rhombohedral Li2TlAsBr6 [R-3, #148]
functional: HSE
electron effective mass m*: 0.62 m₀

cubic SrCaAuP [F-43m, #216]
functional: GGA-PBEsol
electron effective mass m*: 0.13 m₀

orthorhombic KTlS3 [Cmc21, #36]
functional: LDA
electron effective mass m*: 0.36 m₀

orthorhombic ordered PbS0.6Se0.4 [Immm, #71]
functional: LDA
remark: doubtful: the gap is so narrow that the bands may be inverted
electron effective mass m*: 0.11 m₀

Cd3HgBe2Te6 [P3m1]
functional: GGA-PBEsol
electron effective mass m*: 0.07 m₀

K3Sb [P63/mmc]
functional: GGA-PBEsol
electron effective mass m*: 0.11 m₀

tetragonal Li2CdSnTe4 [I-42m, #121]
functional: r²SCAN
remark: doubtful
electron effective mass m*: 0.17 m₀

orthorhombic Ga2TaAsO8 [Cmmm, #65]
functional: GGA-PBEsol
electron effective mass m*: 0.55 m₀